Computed values

When a calcium-on-silicon substitution (Ca_Si) in 4H-SiC (4H polytype, quasi-cubic (k) Si site, charge +1, 3 unpaired electrons, no free-carrier scattering, averaged over directions) is calculated with HSE06 (partly with r2SCAN force constants) + T-matrix and Boltzmann transport (remark: the same calculation in r2SCAN missed its lab check on dopants that give free carriers; the defect's scattering is probably a little low; leaves out scattering by the defect's spin or reorientation; from a small supercell, whose images affect the defect strongly), the lattice thermal conductivity at 300 K for a defect concentration of 1 × 10¹⁷ cm⁻³ is 466 W m⁻¹ K⁻¹, the κ_lat(300 K) at a defect concentration of 1×10¹⁸ cm⁻³ is 430 W m⁻¹ K⁻¹, the κ_lat(300 K) at a defect concentration of 1×10¹⁹ cm⁻³ is 326 W m⁻¹ K⁻¹ and the κL at 300 K with 1 × 10²⁰ defects/cm³ is 161 W m⁻¹ K⁻¹.

When a lead-on-aluminum substitution (Pb_Al) in AlN (charge -1, no free-carrier scattering, 1e20 defects/cm³, averaged over directions) is calculated with r2SCAN + T-matrix and Boltzmann transport (remark: this method missed its lab check on dopants that give free carriers; the defect's scattering is probably a little low), the lattice thermal conductivity at 300 K with a boundary scattering length of 20 nm is 26.8 W m⁻¹ K⁻¹, the lattice thermal conductivity at 300 K with a boundary scattering length of 100 nm is 51.2 W m⁻¹ K⁻¹ and the lattice thermal conductivity at 300 K with a boundary scattering length of 1000 nm is 70.4 W m⁻¹ K⁻¹.

When a zinc-on-beryllium substitution (Zn_Be) in α-BeO (neutral, averaged over directions) is calculated with PBEsol (partly with r2SCAN force constants) + T-matrix and Boltzmann transport (remark: the same calculation in r2SCAN missed its lab check), the lattice thermal conductivity at 300 K for a defect concentration of 1 × 10¹⁷ cm⁻³ is 370 W m⁻¹ K⁻¹, the κ_lat(300 K) at a defect concentration of 1×10¹⁸ cm⁻³ is 364 W m⁻¹ K⁻¹, the κ_lat(300 K) at a defect concentration of 1×10¹⁹ cm⁻³ is 321 W m⁻¹ K⁻¹, the κL at 300 K with 1 × 10²⁰ defects/cm³ is 179 W m⁻¹ K⁻¹ and the κL at 300 K with 1 × 10²¹ defects/cm³ is 51.0 W m⁻¹ K⁻¹.

We ran HSE06 (partly with r2SCAN force constants) + T-matrix and Boltzmann transport on aluminum in an interstitial position (Al_i) in cubic BAs (charge +1, no free-carrier scattering, 1e20 defects/cm³) (remark: the same calculation in r2SCAN missed its lab check on dopants that give free carriers; rough, as its electronic state depends on the k-points; the force constants are rough) and found that its κ_lat at 300 K with defect-induced IFC changes alone (defect mass set to zero) is 141 W m⁻¹ K⁻¹.

When N on O's site in alpha-Ga2O3 [R-3c] (charge -1, no free-carrier scattering, 1e20 defects/cm³, averaged over directions) is calculated with HSE06 (partly with r2SCAN force constants) + T-matrix and Boltzmann transport (remark: the same calculation in r2SCAN missed its lab check on dopants that give free carriers), the phonon thermal conductivity at 300 K with the defect's mass mismatch but unchanged force constants is 14.7 W m⁻¹ K⁻¹.

When a chromium-on-boron substitution (Cr_B) in c-BN (charge +1, 2 unpaired electrons, no free-carrier scattering, 1e20 defects/cm³) is calculated with r2SCAN + T-matrix and Boltzmann transport (remark: this method missed its lab check on dopants that give free carriers; the defect's scattering is probably a little low; leaves out scattering by the defect's spin or reorientation), the LTC at 300 K with the defect modelled solely by changes in interatomic force constants is 430 W m⁻¹ K⁻¹.

We ran PBEsol (partly with r2SCAN force constants) + T-matrix and Boltzmann transport on a sodium-on-indium substitution (Na_In) in ZnInGaO4 [R3m] (ordered model, charge -2, no free-carrier scattering, averaged over directions) (remark: the same calculation in r2SCAN missed its lab check on dopants that give free carriers; the defect's scattering is probably a little low; the change in the bonds probably reaches beyond the atoms calculated; the real, disordered material conducts heat much less well) and found that its lattice thermal conductivity at 300 K for a defect concentration of 1 × 10¹⁷ cm⁻³ is 23.2 W m⁻¹ K⁻¹, its κ_lat(300 K) at a defect concentration of 1×10¹⁸ cm⁻³ is 23.2 W m⁻¹ K⁻¹, its κ_lat(300 K) at a defect concentration of 1×10¹⁹ cm⁻³ is 22.8 W m⁻¹ K⁻¹, its κL at 300 K with 1 × 10²⁰ defects/cm³ is 19.8 W m⁻¹ K⁻¹ and its κL at 300 K with 1 × 10²¹ defects/cm³ is 11.4 W m⁻¹ K⁻¹.

We ran r2SCAN + T-matrix and Boltzmann transport on an erbium-on-silicon substitution (Er_Si) in zincblende Ge0.5Si0.5 (ordered model, charge -1, Er relaxed off the site, no free-carrier scattering) (remark: this method missed its lab check on dopants that give free carriers; rough, as it's largely extrapolated to long waves; the real, disordered material conducts heat much less well; rough, as an atom is too loosely held to be harmonic) and found that its κL at 300 K with 1 × 10²¹ defects/cm³ is 6.18 W m⁻¹ K⁻¹.

We ran HSE06 (partly with r2SCAN force constants) + T-matrix and Boltzmann transport on interstitial O in wurtzite GaN [P63mc] (neutral, 1e20 defects/cm³, averaged over directions) (remark: the same calculation in r2SCAN missed its lab check) and found that its κ_lat at 300 K with defect-induced IFC changes alone (defect mass set to zero) is 101 W m⁻¹ K⁻¹.

When a substitutional zirconium atom (Zr_Si) in Si (neutral, Zr relaxed off the site) is calculated with PBEsol (partly with r2SCAN force constants) + T-matrix and Boltzmann transport (remark: the same calculation in r2SCAN missed its lab check; from a small supercell, whose images affect the defect strongly), the lattice thermal conductivity at 300 K for a defect concentration of 1 × 10¹⁷ cm⁻³ is 131 W m⁻¹ K⁻¹, the κ_lat(300 K) at a defect concentration of 1×10¹⁸ cm⁻³ is 125 W m⁻¹ K⁻¹, the κ_lat(300 K) at a defect concentration of 1×10¹⁹ cm⁻³ is 99.4 W m⁻¹ K⁻¹ and the κL at 300 K with 1 × 10²⁰ defects/cm³ is 52.0 W m⁻¹ K⁻¹.

When a fluorine-on-phosphorus substitution (F_P) in cubic AlP (neutral, F relaxed off the site, like an interstitial beside a vacancy, 1e20 defects/cm³) is calculated with PBEsol (partly with r2SCAN force constants) + T-matrix and Boltzmann transport (remark: the same calculation in r2SCAN missed its lab check), the phonon thermal conductivity at 300 K with the defect's mass mismatch but unchanged force constants is 78.4 W m⁻¹ K⁻¹ and the LTC at 300 K with the defect modelled solely by changes in interatomic force constants is 33.9 W m⁻¹ K⁻¹.

We ran HSE06 (partly with r2SCAN force constants) + T-matrix and Boltzmann transport on S on O's site in α-Al2O3 [R-3c] (neutral, 1e20 defects/cm³, averaged over directions) (remark: the same calculation in r2SCAN missed its lab check) and found that its phonon thermal conductivity at 300 K with the defect's mass mismatch but unchanged force constants is 36.3 W m⁻¹ K⁻¹ and its LTC at 300 K with the defect modelled solely by changes in interatomic force constants is 32.5 W m⁻¹ K⁻¹.

We ran r2SCAN + T-matrix and Boltzmann transport on a substitutional tungsten atom (W_C) in cubic diamond (C) (neutral, 2 unpaired electrons, 1e20 defects/cm³) (remark: this method missed its lab check; leaves out scattering by the defect's spin or reorientation) and found that its phonon thermal conductivity at 300 K with the defect's mass mismatch but unchanged force constants is 494 W m⁻¹ K⁻¹ and its LTC at 300 K with the defect modelled solely by changes in interatomic force constants is 699 W m⁻¹ K⁻¹.

When a vacancy on O's site in m-HfO2 (fourfold O site, charge +2, no free-carrier scattering, 1e20 defects/cm³, averaged over directions) is calculated with r2SCAN + T-matrix and Boltzmann transport (remark: this method missed its lab check on dopants that give free carriers; the defect's scattering is probably a little low; the host's anharmonic force constants fit less well than usual; a lower structure may have been missed; this charge state may not be the stable one), the lattice thermal conductivity at 300 K with a boundary scattering length of 20 nm is 4.55 W m⁻¹ K⁻¹, the lattice thermal conductivity at 300 K with a boundary scattering length of 100 nm is 6.71 W m⁻¹ K⁻¹ and the lattice thermal conductivity at 300 K with a boundary scattering length of 1000 nm is 9.22 W m⁻¹ K⁻¹.

We ran PBEsol (partly with r2SCAN force constants) + T-matrix and Boltzmann transport on a vacancy on Mg's site in MgO [Fm-3m] (charge -2, no free-carrier scattering) (remark: the same calculation in r2SCAN missed its lab check on dopants that give free carriers; the defect's scattering is probably a little low; the change in the bonds probably reaches beyond the atoms calculated; a lower structure may have been missed; this charge state may not be the stable one) and found that its lattice thermal conductivity at 300 K for a defect concentration of 1 × 10¹⁷ cm⁻³ is 54.2 W m⁻¹ K⁻¹, its κ_lat(300 K) at a defect concentration of 1×10¹⁸ cm⁻³ is 54.0 W m⁻¹ K⁻¹, its κ_lat(300 K) at a defect concentration of 1×10¹⁹ cm⁻³ is 52.3 W m⁻¹ K⁻¹, its κL at 300 K with 1 × 10²⁰ defects/cm³ is 41.8 W m⁻¹ K⁻¹ and its κL at 300 K with 1 × 10²¹ defects/cm³ is 21.6 W m⁻¹ K⁻¹.

We ran HSE06 (partly with r2SCAN force constants) + T-matrix and Boltzmann transport on Se on As's site in zinc-blende GaAs [F-43m] (charge +1, no free-carrier scattering, 1e20 defects/cm³) (remark: the same calculation in r2SCAN missed its lab check on dopants that give free carriers; the defect's scattering is probably a little low) and found that its LTC at 300 K with the defect modelled solely by changes in interatomic force constants is 41.3 W m⁻¹ K⁻¹.

We ran r2SCAN + T-matrix and Boltzmann transport on a zirconium-on-aluminum substitution (Zr_Al) in AlAs (charge +1, no free-carrier scattering, 1e20 defects/cm³) (remark: this method missed its lab check on dopants that give free carriers) and found that its phonon thermal conductivity at 300 K with the defect's mass mismatch but unchanged force constants is 50.5 W m⁻¹ K⁻¹.

We ran HSE06 (partly with r2SCAN force constants) + T-matrix and Boltzmann transport on an indium-on-boron substitution (In_B) in zincblende BP [F-43m] (neutral, 1e20 defects/cm³) (remark: the same calculation in r2SCAN missed its lab check; from a small supercell, whose images affect the defect strongly) and found that its phonon thermal conductivity at 300 K with the defect's mass mismatch but unchanged force constants is 151 W m⁻¹ K⁻¹ and its LTC at 300 K with the defect modelled solely by changes in interatomic force constants is 258 W m⁻¹ K⁻¹.

When F on N's site in wurtzite InN [P63mc] (charge +2, no free-carrier scattering, averaged over directions) is calculated with PBEsol (partly with r2SCAN force constants) + T-matrix and Boltzmann transport (remark: the same calculation in r2SCAN missed its lab check on dopants that give free carriers; the defect's scattering is probably a little low; the host's gap nearly or wholly closes in this functional), the lattice thermal conductivity at 300 K for a defect concentration of 1 × 10¹⁷ cm⁻³ is 112 W m⁻¹ K⁻¹, the κ_lat(300 K) at a defect concentration of 1×10¹⁸ cm⁻³ is 110 W m⁻¹ K⁻¹, the κ_lat(300 K) at a defect concentration of 1×10¹⁹ cm⁻³ is 94.4 W m⁻¹ K⁻¹, the κL at 300 K with 1 × 10²⁰ defects/cm³ is 52.3 W m⁻¹ K⁻¹ and the κL at 300 K with 1 × 10²¹ defects/cm³ is 20.9 W m⁻¹ K⁻¹.